First-principles data

According to DFT-r2SCAN, a neutral tellurium self-interstitial (Te(i)) in indium gallium telluride In3GaTe4 (space group Pmmm, orthorhombic) (32-atom cell, from the pure elements) (remark: doubtful: it includes the strain energy of another functional's geometry) has a ΔEf of 2.57 eV.

According to DFT-r2SCAN, an isolated sheet of silicon monotelluride (SiTe) (space group P-3m1, trigonal) (1 layer) has a work function of 3.81 eV.

According to DFT-r2SCAN, Rh substituting for Zr (6-fold site) in hexagonal ZrO (space group P-62m) (1 in 18) has a substitution energy E_sub of 5.17 eV.

According to DFT-PBEsol, Ga4Al2As5P (space group C222) has a hole conductivity effective mass (directional harmonic mean) of 0.150 m_0, a Voigt–Reuss–Hill shear modulus of 43.19 GPa, a Young's modulus (Voigt–Reuss–Hill average) of 108.1 GPa, a highest Γ-point phonon frequency of the simulation cell of 380.5 cm^-1, a mixing energy relative to Ga2AlP3 and Ga2AlAs3 in the I-4m2 structure of 6.170 meV atom⁻¹ and a Poisson's ratio (Hill) of 0.252.

According to r²SCAN+SOC, the Ba-Pd-Au compound BaPd2Au (space group R-3m, rhombohedral) has a formation energy of -0.57 eV per atom.

At the HISS level, a (11-20)-oriented surface of tantalum niobium indium carbide TaNbInC (space group P-6m2, hexagonal) (7.9 Å film) shows a density of states within about 0.2 eV of the Fermi energy of 0.478 states/eV per atom.

At the DFT-HSE06 level, Zn4S3Se (space group Cm, monoclinic) shows a theoretical widest band gap in the vicinity of the Fermi level of 2.824 eV and a theoretical HOMO-LUMO gap of 2.824 eV.

At the DFT-PBEsol level, the Mn-Pd-Cu compound MnPd4Cu4 (space group I4/mmm, tetragonal) shows a length of lattice vector a of 7.866 Å, a lattice constant c of 3.795 Å, a theoretical density of 10.39 g/cm^3, an avg. NN distance rNN of 2.562 Å and a mean separation ⟨d⟩ between copper and its 12 closest neighbors of 2.629 Å.